| Compound | Space group | Case | Functional | Remark | Result |
|---|---|---|---|---|---|
| Cs2RbKCd4Sb4 | C2/m | at p = 6 GPa | DFT (LDA) | doubtful: the cell's symmetry or starting geometry may have kept it from a lower structure | theoretical band gap Eg 0.00 eV |
| B2 TiRu | Pm-3m | - | DFT (PBEsol) | doubtful: two programs disagree under PBEsol | real part of the complex refractive index at 589 nm 5.086; optical constant k at λ = 193 nm 2.647 |
| HfTa3Nb4 | I4/mmm | - | PET-OMat-S (machine-learned potential) | - | formation enthalpy 0.04 eV atom⁻¹ |
| manganese mononitride (MnN) | I4/mmm | - | PET-OMat-S (machine-learned potential) | - | formation enthalpy -0.28 eV atom⁻¹ |
| HfZrIr6B | F-43m | +3% biaxial strain in the (001) plane | BEEF-vdW | - | theoretical band gap Eg 0.00 eV |
| NaAg2AlCl6 | R3 | +1.6% (10-10) biaxial strain | PET-MAD-S 1.6 (machine-learned potential) | - | E(ε) − E(0) 1.450 meV per atom; mean in-plane normal stress in the tension-positive convention 0.651 GPa |
| UCo2Ni2Sn | Imm2 | - | DFT (PBEsol) | - | a 4.797 Å; length of lattice vector b 4.950 Å; lattice parameter c 6.898 Å; ρ_calc 12.00 g/cc; mean NN distance 2.544 Å; minimum first-shell coordination distance d_min of Sn 2.829 Å |
| Sr3Bi2 | R-3c | - | DFT (PBEsol) | - | mean atomic volume 44.8 Å³/atom |
| HfV2WO10 | P4 | at 10 GPa | hybrid DFT (HSE06) | - | a 6.460 Å; lattice parameter c 3.910 Å; ρ_calc 6.352 g/cc; mean NN distance 1.725 Å |
| Cu2AlBSe4 | I-4 | - | PET-OMAD-S+D3(BJ) (machine-learned potential) | - | bulk modulus K 89 GPa |
| Cd6ZnS3Te4 | R3m | - | DFT (r2SCAN) | - | hole conductivity effective mass (directional harmonic mean) 0.275 m0 |
| Sr2Pd3CuBi4 | P-4m2 | - | DFT (PBEsol) | without LO-TO splitting | maximum zone-center phonon frequency (no LO-TO splitting) 163 cm⁻¹ |
| TlF | Cmcm | - | DFT (LDA) | doubtful: it includes the strain energy of another functional's geometry | ΔE relative to Pbcm 17.71 meV per atom |
| ZrPtS4 | I4_1md | - | DFT (PBEsol) | - | formation enthalpy -0.71 eV atom⁻¹ |
| ScSiSe3 | R-3 | +3% biaxial strain in the (0001) plane | HSE06+D3 | - | mean atomic volume 26.0 Å³/atom |
| SrIrO3 | Imma | - | BLYP | - | density of states N(E) averaged over approximately EF ± 0.2 eV 0.752 states/eV per atom |
| RhSn2 | Cmce | -1% (010) biaxial strain | DFT (r2SCAN) | - | distance from Rh to its farthest first-shell neighbor 2.885 Å; ε⊥ (normal to the (010) plane) 0.788 % |
| Pt3AgNi4 | P2/m | - | PET-OMat-S (machine-learned potential) | - | bulk modulus K 194 GPa |
| Hg4P6N12O | I-43m | - | PET-OMat-S (machine-learned potential) | - | bulk modulus K 149 GPa |
| MoRh3Pt4 | I4/mmm | - | WC | doubtful: it includes the strain energy of another functional's geometry | formation enthalpy -0.15 eV atom⁻¹ |
| dolomite (CaMgC2O6) | - | [11-20] axis strained uniaxially by +1.6% | hybrid DFT (HSE06) | - | theoretical Eg (direct) 7.674 eV |
| Cd5Be3S7Te | Cm | - | hybrid DFT (HSE06) | - | ρ_calc 4.507 g/cc; mean NN distance 2.273 Å; a 13.85 Å; length of lattice vector b 7.815 Å; lattice parameter c 6.408 Å; angle β between the conventional lattice vectors a and c 90.59 deg |
| MnIr2Sn4 | R-3m | same cell size and shape as MnIr2Al4 | MACE-MPA-0 (machine-learned potential) | - | bulk modulus K 360 GPa |
| MoRu5 | Cmmm | - | DFT (LDA) | - | mean atomic volume 13.4 Å³/atom |